{"formula": "rhombohedral ordered Cd0.5Zn0.5Sn0.75Ge0.25O3", "sg": "R3", "xc": "PBE", "CdZnSn2O6–CdZnGe2O6 mixing energy (R3 endmembers as reference) [meV/atom]": 9.884}
{"formula": "InGaSb2", "sg": "P3m1", "case": "(11-20) surface, 8.9 Å film", "xc": "HSE06", "ionisation energy [eV]": 5.11}